Calculated properties

1. ordered WSe1.5S0.5, 2D sheet: HSE06@PBE theoretical VBM–CBM gap 2.19 eV
2. TaW4N5 (space group P-6m2), on the lattice of TaNb4N5: MS2 near-Fermi-level density of states (DOS, window half-width ≈ 0.2 eV) 0.464 states/eV per atom